MS0 run on ε1-copper germanide (No. 59) finished: mean density of states in a window of roughly ±0.2 eV centred on EF = 0.269 states/eV per atom
MS-B86bl run on tetragonal titanium copper silicide (TiCuSi2) (No. 129) finished: mean density of states in a window of roughly ±0.2 eV centred on EF = 0.478 states/eV per atom
HSE run on tetragonal barium palladium phosphide (BaPd2P2) (No. 123) finished: mean density of states in a window of roughly ±0.2 eV centred on EF = 0.162 states/eV per atom
HSE run on hexagonal Ge1 Hf2 N1 (No. 194), +1.2% (0001) biaxial strain finished: mean density of states in a window of roughly ±0.2 eV centred on EF = 0.315 states/eV per atom, average in-plane stress (σxx + σyy)/2 (tensile > 0) = 2.988 GPa
rVV10 run on rhombohedral ordered CuS0.8Te0.2 (No. 160) finished: mean density of states in a window of roughly ±0.2 eV centred on EF = 0.792 states/eV per atom
HSE run on tetragonal intermetallic YNbSn (No. 129) finished: mean density of states in a window of roughly ±0.2 eV centred on EF = 0.873 states/eV per atom
GGA-PBEsol run on Sc2RuIr (Fm-3m) finished: mean density of states in a window of roughly ±0.2 eV centred on EF = 0.443 states/eV per atom, ⟨vF⟩ = 7.508 10⁵ m/s, Hill shear modulus = 79.60 GPa, modulus of elasticity (Hill average) = 207.0 GPa, second-order elastic constant C11 = 294.1 GPa, second-order elastic constant C12 = 112.0 GPa
SCAN run on rhombohedral cadmium scandium selenide (CdScSe2) (No. 166) finished: mean density of states in a window of roughly ±0.2 eV centred on EF = 0.650 states/eV per atom, ⟨vF⟩ = 3.173 10⁵ m/s
DFT-LDA run on tetragonal intermetallic Mg2LaZn2 (No. 139), -2% (110) biaxial strain finished: mean density of states in a window of roughly ±0.2 eV centred on EF = 0.893 states/eV per atom, strain-induced change in total energy = 5.697 meV atom⁻¹, average in-plane stress (σxx + σyy)/2 (tensile > 0) = -1.970 GPa
GGA-PBEsol run on WNb2C3 (Amm2), on the lattice of WMo2C3 finished: mean density of states in a window of roughly ±0.2 eV centred on EF = 0.570 states/eV per atom, ħω_p (directional average) = 4.807 eV, directionally averaged resistivity–mean free path product = 9.241 10⁻¹⁶ Ω m²
r²SCAN run on trigonal intermetallic SrLaZn3In (No. 156) finished: mean density of states in a window of roughly ±0.2 eV centred on EF = 0.618 states/eV per atom, Hill shear modulus = 24.96 GPa, modulus of elasticity (Hill average) = 63.20 GPa, second-order elastic constant C11 = 98.28 GPa, second-order elastic constant C12 = 27.18 GPa, second-order elastic constant C13 = 27.91 GPa
HSE run on tetragonal Ag2 Ge1 La1 Si1 (No. 107) finished: mean density of states in a window of roughly ±0.2 eV centred on EF = 0.200 states/eV per atom, Hill shear modulus = 57.62 GPa, modulus of elasticity (Hill average) = 142.4 GPa, second-order elastic constant C11 = 158.3 GPa, second-order elastic constant C12 = 49.42 GPa, second-order elastic constant C13 = 60.38 GPa
r2SCAN+rVV10 run on tetragonal Cl2 Mn1 O2 Sr2 (No. 139), uniaxial strain ∥ [001]: +0.8% finished: mean density of states in a window of roughly ±0.2 eV centred on EF = 0.127 states/eV per atom, spin polarisation of the electronic states near the Fermi level = -74.06 %, largest local spin magnetic moment μ_spin = 4.201 μ_B, strain-induced change in total energy = 0.348 meV atom⁻¹, longitudinal stress in uniaxial tension (+) or compression (−) = 0.645 GPa
rev-vdW-DF2 run on tetragonal intermetallic ScPdAg (No. 107), using the ScAuAg cell parameters finished: mean density of states in a window of roughly ±0.2 eV centred on EF = 0.612 states/eV per atom, ⟨vF⟩ = 4.147 10⁵ m/s
HSE run on monoclinic Ge1 Si3 Ta1 Ti1 (No. 5) finished: mean density of states in a window of roughly ±0.2 eV centred on EF = 0.191 states/eV per atom
r²SCAN run on monoclinic intermetallic MnRh2 (No. 12), using the MnPd2 cell parameters finished: mean density of states in a window of roughly ±0.2 eV centred on EF = 1.092 states/eV per atom, spin polarisation of the electronic states near the Fermi level = 35.34 %, largest local spin magnetic moment μ_spin = 4.068 μ_B
GGA-PBEsol run on hcp ruthenium, under uniaxial strain of +3% in the [0001] direction, other dimensions fixed finished: mean density of states in a window of roughly ±0.2 eV centred on EF = 0.831 states/eV per atom, ⟨vF⟩ = 6.390 10⁵ m/s, longitudinal stress in uniaxial tension (+) or compression (−) = 19.41 GPa
r2SCAN+SOC run on tetragonal intermetallic TaV5Rh2 (No. 115) finished: mean density of states in a window of roughly ±0.2 eV centred on EF = 0.705 states/eV per atom
DFT-LDA run on rhombohedral calcium iridium gallium silicide (CaIrGaSi) (No. 160) finished: mean density of states in a window of roughly ±0.2 eV centred on EF = 0.507 states/eV per atom, ⟨vF⟩ = 5.954 10⁵ m/s
HSE run on tetragonal zirconium platinum germanide (ZrPtGe2) (No. 129), using the ZrCoGe2 cell parameters finished: mean density of states in a window of roughly ±0.2 eV centred on EF = 0.322 states/eV per atom
PBEsol+SOC run on cubic intermetallic Ni2CoGa (No. 216) finished: mean density of states in a window of roughly ±0.2 eV centred on EF = 1.456 states/eV per atom, largest local spin magnetic moment μ_spin = 1.175 μ_B, maximum on-site orbital magnetic moment (absolute value) = 0.070 μ_B
DFT-LDA run on tetragonal intermetallic MoCuAl4 (No. 139), using the TiCuAl4 cell parameters finished: mean density of states in a window of roughly ±0.2 eV centred on EF = 0.156 states/eV per atom
GGA-PBEsol run on tetragonal calcium nickel phosphide (CaNi2P2) (No. 139) finished: mean density of states in a window of roughly ±0.2 eV centred on EF = 0.430 states/eV per atom
optB88-vdW run on orthorhombic intermetallic BaMg (No. 63) finished: mean density of states in a window of roughly ±0.2 eV centred on EF = 1.106 states/eV per atom, ⟨vF⟩ = 2.847 10⁵ m/s